We ran rev-vdW-DF2 on r2SCAN+rVV10 geometries on the reaction La-O + NH3 → La-NH2 + H-O of one molecule with one La-O bond in amorphous-phase La2Si2O7 (for cleavage of one typical La–O bond of length 2.68 Å, La center bound to 7 O, departing O bound to 1 Si and 3 La, angles at O of 88°, 102° and 105° to the bond) (remark: barely checked against measurements; a learned potential made the glass; other bonds change too; probably about 0.2 eV too low, to judge by coupled cluster on molecules; the search is unsure in glasses with a metal; a higher saddle may lie on the way) and found that its activation barrier (from the molecule's lowest state beside the bond) is 0.83 eV. When the reaction O(surface) + H2S(g) → S(surface) + H2O(g) on initially bare tetragonal SrTiO3(001), TiO2-ended, after replacing 5.0 O per nm² by S (surface unit cell of 1.21 nm²) is calculated with RPBE//r2SCAN+rVV10 (remark: not checked against measurements; a rebuilt layer, which a real surface needn't reach), the mean reaction energy (from zero up to this coverage) is -0.19 eV and the mean reaction energy (from 2.5 per nm² up to this coverage) is 0.48 eV. We ran r2SCAN+rVV10 on Hf0.5Zr0.5O2 in the orthorhombic Pbcn structure with 3.12% Ca and 6.25% Ta substitution on the cation sublattice (no applied stress, one SQS realization with cell contents Zr15Hf14Ta2CaO64) and found that its effective coordination number of Ta is 5.7, its mean bond length of Ta is 1.991 Å, its effective coordination number of Hf is 5.8, its mean bond length of Hf is 2.079 Å, its effective coordination number of Zr is 5.7 and its mean bond length of Zr is 2.093 Å. We ran TASK on r2SCAN geometries on ZnTe (F-43m) at 6.25% As occupancy of the Te site (1.1×10²¹ As atoms per cm³) (periodically repeated neutral impurity, at the pure host's r2SCAN+rVV10 lattice constants, SOC not included) (remark: not checked against measurements) and found that its Fermi level below the valence band edge is 0.235 eV and its Fermi level below the conduction band edge is 2.762 eV. We ran PBE0-D3(BJ)//ωB97X-D3(BJ) on the gas-phase reaction MoH2Cp2 + SiH(NH2)3 → MoH3Cp + Si(NH2)3(cyclo[CHCHCHCHCH]) (second reactant: a molecular model of a hydride on nitride; surface modeled: silicon nitride) (remark: not checked against measurements; the saddle lies below the separated products; another of the model's groups binds in the highest saddle, which may lie too low) and found that its activation enthalpy at 298 K (from separated reactants, singlet path) is 193.5 kJ/mol. When Ru(C6H6)(chd) adsorbed on Ru(10-15) precovered with 5.9 NH per nm² (1.69 nm² cell, chd: 1,3-cyclohexadiene) is calculated with RPBE//rev-vdW-DF2 (remark: the same calculation in rev-vdW-DF2 missed its lab check on clean surfaces; the layer rearranges into a higher form than its reference, and a lower one may exist; an adsorbate's ring lies on the surface, and has nearly left its metal; an adsorbed state may be short-lived; the search may have missed a lower arrangement of the layer), the change in adsorption energy from the clean surface (positive if weaker) is 1.66 eV. We ran r2SCAN+rVV10 on polar orthorhombic (Pca21) ZrO2 with In on 6.25% of the cation sites and compensating vacancies on 1.56% of the O sites ((111) film at -2% biaxial strain, one quasi-random Zr30In2O63 cell, uniform polarization reversal with oxygen crossing the cation planes, through Pbcm) and found that its mean travel of the anions relative to the cations is 0.694 Å and its effective charge of an anion over its travel is -2.02 e. When a single Au adatom at a close-packed step on vicinal Ni(100) is calculated with transition-state theory on r2SCAN+rVV10 with RPBE's prefactor (remark: this method missed its lab check on barriers), the rate per path of hopping on the terrace (25 °C) is 160 s⁻¹, the rate per path of hopping on the terrace (100 °C) is 17000 s⁻¹, the rate per path of hopping on the terrace (250 °C) is 3.3e+06 s⁻¹ and the rate per path of hopping on the terrace (400 °C) is 6.1e+07 s⁻¹.